Crystal & Space group & Theory & Remark & Highest-frequency Γ mode without LO–TO splitting [cm^-1] \\
\hline
rhombohedral B$_{2}$HfPbSe$_{6}$ & R$\bar{3}$ & HSE06 hybrid DFT & without LO-TO splitting & 731 \\